Simulation summary

Calculations on AlSi4Mo5 (space group P4/mmm) with PET-OMAD-S (machine-learned potential) yield a lowest optical phonon at the zone centre (negative if imaginary) of 60.74 cm⁻¹.
With PET-OMat-S (machine-learned potential), we obtain for MnPdCoFe3 (space group P3m1) a lowest optical phonon at the zone centre (negative if imaginary) of 143.3 cm⁻¹.
With DFT-PBEsol, we obtain for AgBaNaGeS4 (space group I-4) a lowest optical phonon at the zone centre (negative if imaginary) of 36.31 cm⁻¹, a mean electronic relative permittivity of 5.785 and a long-wavelength refractive index (mean over directions) of 2.405.
With MACE-MPA-0 (machine-learned potential), we obtain for Nb4Cr (space group I4/m) a lowest optical phonon at the zone centre (negative if imaginary) of 137.3 cm⁻¹.
With MACE-MPA-0 (machine-learned potential), we obtain for Sn3Cd2S3Se2 (space group R-3m) a lowest optical phonon at the zone centre (negative if imaginary) of 37.75 cm⁻¹.
Calculations on Pd2Si (space group Fm-3m) with vdW-DF3-opt1 yield a lowest optical phonon at the zone centre (negative if imaginary) of 187.2 cm⁻¹.
Calculations on SrAuSn2 (space group Cmcm) with SevenNet-0 (machine-learned potential) yield a lowest optical phonon at the zone centre (negative if imaginary) of -31.74 cm⁻¹.
Calculations on Fr4CdP2 (space group R-3m) with DFT-PBEsol yield a lowest optical phonon at the zone centre (negative if imaginary) of 25.52 cm⁻¹.